Simulation summary

SrAg<sub>2</sub>InS<sub>4</sub> (space group I-42m, no. 121) was studied in DFT-r2SCAN, where its N(E<sub>F</sub>) equals 0.26 per eV per atom.
Within DFT-r2SCAN, Ni<sub>6</sub>ZnAl (space group P-6m2, no. 187) is found to have a N(E<sub>F</sub>) of 0.63 per eV per atom.
Within DFT-r2SCAN, La<sub>3</sub>Rh<sub>7</sub>Ge<sub>2</sub> (space group R-3m, no. 166) is found to have a N(E<sub>F</sub>) of 0.84 per eV per atom.
Rh<sub>6</sub>CuZn<sub>5</sub> (space group Immm, no. 71) was studied in DFT-r2SCAN, where its N(E<sub>F</sub>) equals 0.82 per eV per atom.
Within DFT-r2SCAN, LaY<sub>2</sub>Cu<sub>6</sub> (space group P6/mmm, no. 191) is found to have a N(E<sub>F</sub>) of 0.68 per eV per atom.
AuInGa (space group P4/nmm) was studied in DFT-r2SCAN, where its N(E<sub>F</sub>) equals 0.30 per eV per atom.
Within DFT-r2SCAN, Cu3Au4Ga (space group Pmma) is found to have a N(E<sub>F</sub>) of 0.28 per eV per atom.
Within DFT-r2SCAN, TiTaGe2Sb2 (space group P4mm) is found to have a N(E<sub>F</sub>) of 0.32 per eV per atom.
LaCu6Ga4 (space group P-6m2) was studied in DFT-r2SCAN, where its N(E<sub>F</sub>) equals 0.35 per eV per atom.
Within DFT-r2SCAN, Sc6Ge2BiSe3 (space group C2/m) is found to have a N(E<sub>F</sub>) of 0.23 per eV per atom.
Within DFT-r2SCAN, Sc5Zn4Ga (space group P4/mmm) is found to have a N(E<sub>F</sub>) of 0.70 per eV per atom.
CaAg<sub>11</sub>Zn (space group C2/m, no. 12) was studied in DFT-r2SCAN, where its N(E<sub>F</sub>) equals 0.29 per eV per atom.